Simulation summary

Calculations on manganese(II) metasilicate clinopyroxene with revTPSS (remark: in its own antiferromagnetic order) yield a magnetization M of 0.00 μ_B/atom.

Calculations on CdCl2-type nickelous iodide with PBE0 (remark: in its own antiferromagnetic order) yield a magnetization M of 0.00 μ_B/atom.

With r²SCAN+D4, we obtain for B2 YRh a magnetization M of 0.00 μ_B/atom.

Calculations on tungsten(IV) telluride (WTe2) (#31) with BEEF-vdW yield a magnetization M of 0.00 μ_B/atom.

With revPBE, we obtain for NaCeP2Se6 (#14) a magnetization M of 0.10 μ_B/atom.

With DFT-PBE, we obtain for CsCeCdSe3 (#63) (remark: in its own antiferromagnetic order) a magnetization M of 0.00 μ_B/atom.

Calculations on marcasite-type FeSe2 (Pnnm) with B3LYP yield a magnetization M of 0.00 μ_B/atom.

Calculations on spinel CdFe2O4 (Fd-3m) with revPBE+D3 (remark: in its own antiferromagnetic order) yield a magnetization M of 0.00 μ_B/atom.

With LAK, we obtain for FeTe2O5Br (#14) a magnetization M of 0.00 μ_B/atom.

Calculations on hexagonal Mn5Si3 with SCAN yield a magnetization M of 1.73 μ_B/atom.

Calculations on MgCu2-type TmPt2 with BLYP (remark: 4f moments left out) yield a magnetization M of 0.00 μ_B/atom.

Calculations on cubic potassium trifluorocobaltate(II) with DFT-r2SCAN (remark: in its own antiferromagnetic order) yield a magnetization M of 0.00 μ_B/atom.